Calculations on Cd_{In} (site 3 of 3) in ordered In0.6Ga0.4Sb (space group R3m) (11.1% Cd) with DFT-PBEsol yield a lattice constant a of 4.480 Å, a c lattice constant of 55.36 Å, a mean dopant-site bond length (CN = 4) of 2.758 Å and a volume change per atom of -0.474 %.